Simulation summary

La5Ag4Zn (P4/mmm) by r2SCAN => EFG tensor eigenvalue Vzz for Zn 0.94 ×10²¹ V/m², Zn-site field-gradient asymmetry parameter 0.00, magnitude of e²qQ/h at the Zn site 2.77 MHz, highest Zn NQR frequency 0.830 MHz
La2Ir3AlSi4 (P-4m2) by r2SCAN => EFG tensor eigenvalue Vzz for La 5.98 ×10²¹ V/m², La-site field-gradient asymmetry parameter 0.59, magnitude of e²qQ/h at the La site 29.8 MHz, highest La NQR frequency 6.15 MHz, EFG tensor eigenvalue Vzz for Al -1.55 ×10²¹ V/m², Al-site field-gradient asymmetry parameter 0.00